crystal	symmetry	case	functional	remark	result
dissociation of CF3OCH3 into CF3OCH2 and H in the gas phase	-	parent molecule: methyl trifluoromethyl ether	CCSD(T)//ωB97X-D3(BJ)	not checked against measurements	bond dissociation energy at 0 K 4.28 eV
ZnO bulk	P63mc	etch reaction ZnO(s) + 2 Hhfac(g) → Zn(hfac)2(g) + H2O(g)	RPBE//r²SCAN+rVV10	only r2SCAN+rVV10 has a lab check's verdict; a structure isn't fully relaxed	overall reaction energy per atom removed -0.35 eV
freestanding (100)-oriented antipolar Pbca Hf0.5Zr0.5O2 thin film with a thickness of 6 cation layers	-	Miller indices referred to a 10.0 × 5.2 × 5.1 Å cell, alternating Hf and Zr planes, 1 O each replaced by 2 F per surface per 27 Å² cell	one-shot HSE06 on r²SCAN+rVV10 orbitals and geometries	not checked against measurements	surface energy γ (mean of both faces, relative to the crystal and free HF and H2O at 0 K) 0.36 J/m^2; energy measured from bulk monoclinic (P21/c) and reservoirs of free HF and H2O at 0 K 154.5 meV per cation; total energy of the corresponding bulk phase relative to the bulk m-phase (P21/c) 54.8 meV per cation; reaction energy ΔEr of the pristine film with HF, releasing H2O, per O replaced by 2 F (negative if favourable) -2.461 eV; ΔIP vs. bare film (bulk VBM reference, mean of both surfaces) 1.18 eV
PH2(ads) → PH(ads) + H(ads) on the Ru(0001) surface	-	-	rev-vdW-DF2	not checked against measurements	reaction energy relative to isolated adsorbed species, without coadsorbate interactions -0.68 eV
lone zinc atom on a free-standing one-layer 1H-NbS2 membrane with one missing S atom in the top face	-	deposited from above, final relaxed position	rev-vdW-DF2	-	Bader effective charge of Zn, positive for electron loss 0.23 e; local magnetic moment on the Zn atom from Hirshfeld partitioning 0.00 μ_B; total magnetisation 0 μ_B; minimum Zn–Nb separation 2.88 Å
Ir	Fm-3m	free-standing 4 nm thick (111) film, 18 atomic layers, 300 K, current along [1-21]	PBEsol + non-self-consistent spin-orbit coupling on rescaled r²SCAN geometries	not checked against measurements; a lower magnetic state may have been missed	ballistic conductance per unit width at E − EF = -0.2 eV 82.8 G₀/nm; ballistic conductance per unit width at E − EF = -0.1 eV 82.8 G₀/nm; ballistic conductance per unit width at E − EF = +0.1 eV 81.2 G₀/nm; ballistic conductance per unit width at E − EF = +0.2 eV 83.3 G₀/nm
scission of surface-bound CH3CCHC(CH3)O into surface-bound CH3C(CH)O and CH3C on the Al/Co termination of CoAl(110)	-	-	rev-vdW-DF2	not checked against measurements	reaction energy relative to isolated adsorbed species, without coadsorbate interactions -0.56 eV
amorphous SiO2 with 4.1 OH per nm²	-	reaction Ru(acac)2(CO)2 → Ru(acac)2(CO)* + CO (Ru(acac)2(CO)2 = bis(acetylacetonato)dicarbonylruthenium) at a full inhibitor layer of (dimethylamino)trimethylsilane (bound by SiMe3(NMe2) + H* → SiC3H9* + C2H7N; 2.8 per nm²), 1.45 nm² cell	ωB97M-V//r²SCAN+rVV10	not checked against measurements; a higher saddle may lie on the way; from a constrained structure, not a true saddle; one patch of a glass that a learned potential made; the slab has a lower form	ΔE‡ relative to the separated reactants 1.69 eV; transition-state energy relative to the adsorbed state 2.63 eV; TS energy on the inhibited surface relative to that on the uninhibited surface, each at its best site 1.33 eV
Ga2O3 in the amorphous phase	-	O atom (neighbours Ga at 1.85 Å (which has 4 O), Ga at 1.97 Å (5 O), Ga at 2.13 Å (6 O)), quenched, defect-free, sample ID 3, 1 eV broadening applied, energy calibrant: measured ZnO peak	LAK with a full core hole on r²SCAN geometries	such values missed their lab check; a learned potential made the glass	O K-edge absorption threshold (taken at a cross-section of 0.25 Mb) 532.64 eV; centroid energy of the O K-edge absorption spectrum between 528 and 548 eV 538.49 eV; 1st peak energy in O K-XANES (of 2 peaks) 534.6 eV; absorption peak position E_peak at the O K edge (peak 2 of 2) 538.3 eV
gaseous TaF4(OtBu)⁻	-	doublet, anion of: (tert-butoxo)tetrafluorotantalum	ωB97X-D3(BJ)	-	highest F Hirshfeld spin population 0.05; Hirshfeld ρ_spin(OtBu) 0.07
α-Al2O3	R-3c	Si on Al's site next to a vacancy of Al, charge -1, spin 1/2, about C1 symmetry, nucleus: O with 3 Al at 1.87 to 1.99 Å, with the most spin	HSE	-	¹⁷O HFC principal value Aii (lowest in magnitude) 70.7 MHz; oxygen-17 hyperfine interaction tensor eigenvalue with the middle absolute value 70.8 MHz; principal component of A(¹⁷O) with the largest absolute value -302 MHz; A_iso^core(¹⁷O) 104 MHz
intralayer S interstitial in freestanding monolayer 2H-MoS2 under 2% biaxial compressive strain	-	-	HSE	the same atoms are lower as another defect; such values missed their lab check	(0/1-) thermodynamic transition level above the valence band edge 2.09 eV; (0/1-) thermodynamic transition level below the conduction band edge 0.41 eV; ε(0/-1) vs. vacuum -4.19 eV